formula & symmetry & case & method & maximum dynamically screened moment of a d shell in the paramagnetic state [Bohr magnetons] & max. d-shell μ$_{inst}$ [Bohr magnetons] & quasiparticle mass renormalisation \\
\hline
Zr2RuPt3Si4 & P-4m2 & at 10 GPa & PBEsol+DMFT & 0.048 & 1.401 & 1.011 \\
intermetallic Rh$_{2}$Co$_{3}$PtAl$_{2}$ & Pmmm & - & PBEsol+DMFT & 0.972 & 1.669 & 2.219 \\